Calculated properties

Formula & Space group & Case & Method & ⁷Li Fermi contact coupling A$_{iso}$ [MHz] & Dipolar HFCC A$_{dip}$ of ⁷Li (A∥ = A$_{iso}$ + 2A_dip) [MHz] & ⁷Li quadrupolar coupling constant C$_Q$ [MHz] & Spin density integrated over the atom's Voronoi cell [electrons] \\
\hline
wurtzite aluminum nitride & P6$_3$mc & $\mathrm{Li_{Al}}$-$\mathrm{B_{Al}}$ complex, charge -1, spin 1/2, about C1 symmetry, nucleus: Li with 3 N at 1.94 to 1.97 Å, part of the defect, 2.47 Å from the atom with the most spin & PBEsol on HSE06 geometries & -3.44 & 1.93 & -0.34 & 0.021 \\